Calculated properties

compound; symmetry; case; theory; remark; result
Ru4IrNiAl4; P4mm; (110) surface, 4.1 Å film; PBEsol; -; density of states N(E) averaged over approximately EF ± 0.2 eV 1.225 states/eV per atom
CaAuAl2; Cmcm; -; HSE06; -; density of states N(E) averaged over approximately EF ± 0.2 eV 0.250 states/eV per atom
Mn3Ge; P63/mmc, #194; (10-11) surface, 6.0 Å film; HSE06; -; "density of states N(E) averaged over approximately EF ± 0.2 eV 0.385 states/eV per atom; spin polarization ratio near the Fermi energy -22.04 %; highest spin moment of any atom 3.930 μ_B"
CuSbSe; Pmn21; (100) surface, 5.7 Å film; r2SCAN; -; density of states N(E) averaged over approximately EF ± 0.2 eV 0.206 states/eV per atom
YScCu; P4/nmm, #129; (100) surface, 11.1 Å film; r2SCAN+SOC; -; density of states N(E) averaged over approximately EF ± 0.2 eV 1.069 states/eV per atom
Pt6Ni2Al; C2/m; (100) surface, 8.1 Å film; HSE06; -; "density of states N(E) averaged over approximately EF ± 0.2 eV 0.313 states/eV per atom; spin polarization ratio near the Fermi energy -13.49 %; highest spin moment of any atom 1.454 μ_B"
AuAg; P-6m2, #187; (11-20) surface, 8.6 Å film; PBEsol; -; density of states N(E) averaged over approximately EF ± 0.2 eV 0.368 states/eV per atom
YbPt2B; P6222, #180; (11-20) surface, 8.9 Å film; r2SCAN; doubtful; density of states N(E) averaged over approximately EF ± 0.2 eV 3.884 states/eV per atom
SrSn2Ge2; P-3m1, #164; (10-11) surface, 10.6 Å film; LDA; doubtful; density of states N(E) averaged over approximately EF ± 0.2 eV 0.392 states/eV per atom
CaZn2Al2; I4/mmm, #139; (100) surface, 4.1 Å film; HSE06; -; density of states N(E) averaged over approximately EF ± 0.2 eV 0.480 states/eV per atom
Hf2Ti3CN4; I4mm, #107; (110) surface, 4.4 Å film; PBEsol; doubtful; density of states N(E) averaged over approximately EF ± 0.2 eV 0.520 states/eV per atom
Mn2FeSn; F-43m, #216; -; HSE06; -; "density of states N(E) averaged over approximately EF ± 0.2 eV 0.562 states/eV per atom; spin polarization ratio near the Fermi energy -63.94 %; highest spin moment of any atom 4.051 μ_B"
Sc2NbSi2; P4/mbm, #127; -; PBEsol; -; "density of states N(E) averaged over approximately EF ± 0.2 eV 0.760 states/eV per atom; GH 88.32 GPa; Hill Young's modulus EH 214.0 GPa; elastic modulus C11 275.3 GPa; elastic modulus C12 64.21 GPa; elastic modulus C13 76.86 GPa"
RuCo4Si5; P4/mmm, #123; -; PBEsol; -; "density of states N(E) averaged over approximately EF ± 0.2 eV 0.627 states/eV per atom; GH 71.67 GPa; Hill Young's modulus EH 195.9 GPa; elastic modulus C11 323.9 GPa; elastic modulus C12 232.7 GPa; elastic modulus C13 170.8 GPa"
La8PdSn2; C2/m, #12; (001) surface, 19.3 Å film; SG4; -; density of states N(E) averaged over approximately EF ± 0.2 eV 1.086 states/eV per atom
Ag3Cu2; P4mm, #99; (110) surface, 4.0 Å film; HSE06; doubtful; density of states N(E) averaged over approximately EF ± 0.2 eV 0.210 states/eV per atom
Pd2NiSb6; P-31m, #162; (11-20) surface, 13.2 Å film; r2SCAN+rVV10; -; density of states N(E) averaged over approximately EF ± 0.2 eV 0.389 states/eV per atom
PtNi5; P-3m1, #164; (10-10) surface, 6.6 Å film; PBEsol; -; "density of states N(E) averaged over approximately EF ± 0.2 eV 1.730 states/eV per atom; spin polarization ratio near the Fermi energy -71.90 %; highest spin moment of any atom 0.802 μ_B"
Pd3Zn2Al2; R-3m; -; LDA; -; density of states N(E) averaged over approximately EF ± 0.2 eV 0.260 states/eV per atom
Hf2NbAl; Cmcm, #63; (010) surface, 14.8 Å film; r2SCAN+SOC; -; density of states N(E) averaged over approximately EF ± 0.2 eV 1.049 states/eV per atom
Mg2Si; Pnma; (001) surface, 8.0 Å film; PBEsol; -; density of states N(E) averaged over approximately EF ± 0.2 eV 0.205 states/eV per atom
Au2Sn; I4/mmm, #139; (100) surface, 13.0 Å film; LDA; -; density of states N(E) averaged over approximately EF ± 0.2 eV 0.331 states/eV per atom
Ca3Pd2Ga3Ge; P-62m; (10-10) surface, 12.6 Å film; HSE06; -; density of states N(E) averaged over approximately EF ± 0.2 eV 0.332 states/eV per atom
V3Cr5; P4/mmm, #123; (110) surface, 6.1 Å film; r2SCAN; -; density of states N(E) averaged over approximately EF ± 0.2 eV 1.204 states/eV per atom
HfAu4Ga; Cmmm, #65; (100) surface, 7.3 Å film; PBEsol; -; density of states N(E) averaged over approximately EF ± 0.2 eV 0.445 states/eV per atom
PtCu2; -; (001) film, about 11 Å thick, with Fe for the outermost Cu; HSEsol; -; "density of states N(E) averaged over approximately EF ± 0.2 eV 0.305 states/eV per atom; spin polarization ratio near the Fermi energy -23.59 %; highest spin moment of any atom 3.720 μ_B"
RhSn4; P4/nbm, #125; (100) surface, 12.6 Å film; HSE12; -; density of states N(E) averaged over approximately EF ± 0.2 eV 0.362 states/eV per atom
LaPdZnGe2; I-4m2, #119; -; r2SCAN+SOC; -; density of states N(E) averaged over approximately EF ± 0.2 eV 0.242 states/eV per atom
GeSi3C; R-3m; (11-20) surface, 5.4 Å film; PBEsol; -; density of states N(E) averaged over approximately EF ± 0.2 eV 0.301 states/eV per atom
Ca2Ir2Ga; Immm, #71; (100) surface, 8.0 Å film; PBEsol; -; density of states N(E) averaged over approximately EF ± 0.2 eV 0.756 states/eV per atom
Sc3CoAl3Sn2; P-62m, #189; -; LDA; -; density of states N(E) averaged over approximately EF ± 0.2 eV 0.386 states/eV per atom
HfTaS3Se; Pm, #6; sheet, 2 layers; r2SCAN; -; density of states N(E) averaged over approximately EF ± 0.2 eV 0.374 states/eV per atom